{"compound": "Pd5Se2", "space_group": "C2/c", "method": "r2SCAN", "L* value": 75, "CIELAB a*": 1, "CIE b*": 4, "C* (CIELAB color)": 4}
{"compound": "KMo2(P2O7)2", "space_group": "P-1", "method": "r²SCAN+U", "maximum sphere-projected spin moment [μB]": 1.77}
{"compound": "Zr2ZnAl", "space_group": "Cmmm", "method": "r2SCAN", "interband part of Im ε(ω) at a photon energy of 0.5 eV": 67, "interband part of Im ε(ω) at a photon energy of 0.75 eV": 50, "interband part of Im ε(ω) at a photon energy of 1 eV": 29, "interband part of Im ε(ω) at a photon energy of 1.25 eV": 23, "interband part of Im ε(ω) at a photon energy of 1.5 eV": 20, "interband part of Im ε(ω) at a photon energy of 2 eV": 17}
{"compound": "CaMnCoGe2", "space_group": "I-4m2", "method": "r2SCAN", "reflectance at a wavelength of 450 nm [%]": 44, "reflectance at a wavelength of 550 nm [%]": 49, "reflectance at a wavelength of 633 nm [%]": 46, "reflectance at a wavelength of 650 nm [%]": 46}